Formula & Symmetry & Case & Functional & Remark & Mean electron effective mass [electron masses] \\
\hline
COSe & R3m & under biaxial strain of +4.5% in the (10-10) plane & GLLB-SC & doubtful & 3.90 \\
Rb2ZnSnTe4 (rubidium zinc tin telluride) & I-42m & - & PBEsol & - & 0.30 \\
Ca4BiTe2Br & Cmme & - & r2SCAN & doubtful & 0.34 \\
MgNbFeAl & F-43m & on the lattice of MgNbRuAl & HSE06 & - & 0.37 \\